Calculated properties

TiIrZnAl (space group F-43m), electrons by HSE06 + spin-orbit coupling -> S (900 K, doping 1e+18 cm⁻³) 76 uV/K, S (900 K, doping 1e+19 cm⁻³) -250 uV/K, S (900 K, doping 1e+20 cm⁻³) -382 uV/K, S (900 K, doping 1e+21 cm⁻³) -201 uV/K
Ruddlesden-Popper Rb<sub>2</sub>CdCl<sub>4</sub>, conduction electrons by r²SCAN + spin-orbit coupling -> S (900 K, doping 1e+18 cm⁻³) -573 uV/K, S (900 K, doping 1e+19 cm⁻³) -376 uV/K, S (900 K, doping 1e+20 cm⁻³) -192 uV/K
Ca2Sb2O7 (space group Imma), electrons by r²SCAN + spin-orbit coupling -> S (900 K, doping 1e+18 cm⁻³) -502 uV/K, S (900 K, doping 1e+19 cm⁻³) -306 uV/K, S (900 K, doping 1e+20 cm⁻³) -131 uV/K
CaGa<sub>2</sub>O<sub>4</sub> (space group Ama2), hole carriers by HSE06 + spin-orbit coupling -> S (900 K, doping 1e+18 cm⁻³) 710 uV/K, S (900 K, doping 1e+19 cm⁻³) 512 uV/K, S (900 K, doping 1e+20 cm⁻³) 316 uV/K, S (900 K, doping 1e+21 cm⁻³) 141 uV/K
zinc-blende CdS (space group F-43m), hole carriers by HSE06 + spin-orbit coupling -> S (900 K, doping 1e+18 cm⁻³) 741 uV/K, S (900 K, doping 1e+19 cm⁻³) 543 uV/K, S (900 K, doping 1e+20 cm⁻³) 346 uV/K, S (900 K, doping 1e+21 cm⁻³) 164 uV/K
alpha-Ca(BH4)2 (space group Fddd), holes by HSE06 + spin-orbit coupling -> S (900 K, doping 1e+18 cm⁻³) 779 uV/K, S (900 K, doping 1e+19 cm⁻³) 581 uV/K, S (900 K, doping 1e+20 cm⁻³) 384 uV/K, S (900 K, doping 1e+21 cm⁻³) 195 uV/K
YBi2O4Br (space group P4/mmm), holes by HSE06 + spin-orbit coupling -> S (900 K, doping 1e+18 cm⁻³) 728 uV/K, S (900 K, doping 1e+19 cm⁻³) 530 uV/K, S (900 K, doping 1e+20 cm⁻³) 335 uV/K, S (900 K, doping 1e+21 cm⁻³) 159 uV/K
AlGeP (space group P3m1), hole carriers by r²SCAN + spin-orbit coupling (remark: The undoped crystal's own electrons and holes change the coefficient by 10 μV/K or more up to 10¹⁸ per cm³ at 900 K, and the second set's often at heavier doping and lower temperature too. Those values hang on the gap, and on giving electrons and holes the same relaxation time. r2SCAN usually makes a gap too narrow. HSE06 gives these bands a gap of 1.20 eV) -> S (900 K, doping 1e+18 cm⁻³) 444 uV/K, S (900 K, doping 1e+19 cm⁻³) 387 uV/K, S (900 K, doping 1e+20 cm⁻³) 209 uV/K, S (900 K, doping 1e+21 cm⁻³) 62 uV/K